With LAK on r2SCAN geometries, we obtain for a Zn atom (neighbours O at 1.99, 2.00 and 2.00 Å; H at 1.74 Å; nearest metal Zn at 2.91 Å; 1.74 Å from the defect) at an O vacancy holding one H (charge +1; as H on metal; the missing O was bonded to 2 In and 2 Zn; nearest metals Zn at 1.9 Å, In at 2.1 Å, In at 2.2 Å, Zn at 2.7 Å and Zn at 3.4 Å) in amorphous oxide of In and Zn in the atomic ratio 1:2 (remark: such values missed their lab check; a learned potential made the glass; includes a lasting rearrangement of the glass) a quadrupole coupling C_Q of ⁶⁷Zn of -15.3 MHz and a field-gradient asymmetry η of 0.77.
With r2SCAN meta-GGA, we obtain for wz-AlN with a cation-site Fe concentration of 16.7% (stress-free, one quasi-random Al40Fe8N48 cell, lowest unconstrained path found for polarization reversal in 48 formula units) (remark: not checked against measurements; an electronic state is unsure) a switching barrier of 83.0 meV per formula unit.